* W(110) (bare) against a-Si3N4 terminated by NH2 at 4.3 per nm² and NH at 4.3 per nm², initial uptake of dichlorobis(cyclopentadienyl)hafnium after the inhibitor (dimethylamino)trimethylsilane (100 Pa; a full layer wherever it stays), precursor gas at 10 Pa: transition-state theory on r2SCAN+rVV10 (no better than guessing on published processes) (remark: this method missed its lab check on sticking probabilities; first steps on ideal surfaces, not a film's selectivity; one patch of a glass that a learned potential made; the reference surface relaxed to a lower form; the slab has a lower form; this approach missed its lab check on selectivity; uptake on W(110) is rough) base-10 logarithm of the uptake rate on W(110) relative to Si3N4 at 150 °C 0.8, base-10 logarithm of the uptake rate on W(110) relative to Si3N4 at 250 °C 0.1, base-10 logarithm of the uptake rate on W(110) relative to Si3N4 at 350 °C -0.1